| Crystal | System | Method | Remark | E_sol(Al) w.r.t. α-Al₂O₃ and monoclinic HfO2 [eV per Al] | Dopant-induced shift in the vacuum-level step ΔE_vac (dopant side minus far side) [eV] |
|---|---|---|---|---|---|
| freestanding (101)-oriented tetragonal HfO2 (P42/nmc) thin film with a thickness of 6 cation layers | indexed on a 3.6 × 3.6 × 5.2 Å cell, 1×2 cell, bare, doped with 2 Al for Hf and 1 O vacancy per 89 Å² cell, dopants in the outermost cation layer | PBEsol on r2SCAN+rVV10 geometries | not checked against measurements | 0.356 | -0.12 |